{"compound": "Ti(N(CH3)2)Cl adsorbed on Si/Ti-terminated C54-TiSi2(131) (axes a < b < c)", "method": "rev-vdW-DF2", "remark": "this method missed its lab check", "energy of formation from Ti(s), CH₄(g), NH₃(g), HCl(g) and H₂(g) [eV]": -2.75}
{"compound": "amorphous In-Ga-Zn oxide (In:Ga:Zn = 1:1:2)", "system": "O atom (neighbours Ga at 1.83 Å (which has 4 O), Ga at 1.85 Å (4 O), Zn at 2.14 Å (4 O); 3.19 Å from the defect) at an O vacancy (charge 0; the missing O was bonded to 1 In and 2 Zn; nearest metals Zn at 1.9 Å, Zn at 2.0 Å, Ga at 2.7 Å, In at 2.7 Å and Zn at 3.5 Å), 1 eV broadening, energy scale calibrated to ZnO's measured peak", "method": "LAK with a full core hole on r2SCAN geometries", "remark": "such values missed their lab check; a learned potential made the glass", "O K-edge onset energy (σ = 0.25 Mb) [eV]": 532.12, "spectral centroid Ec of the oxygen K-edge absorption in the range 528 to 548 eV [eV]": 538.49, "oxygen K-edge absorption peak energy (1st of 3 peaks) [eV]": 534.6, "O K-edge NEXAFS peak energy (2nd peak out of 3) [eV]": 539.2, "O K-edge XANES peak position (peak 3 of 3) [eV]": 542.7}